Calculated properties

Q: What does r2SCAN give for SnIn$_3$Pt$_4$Ba$_2$ (P$\bar{4}$m2, #115)?
A: The absorption cross section per unit volume of a small sphere in water from 400 to 700 nm is 28 μm²/μm³ and the absorption cross section per unit volume of a small sphere in water from 700 to 1350 nm is 5.0 μm²/μm³.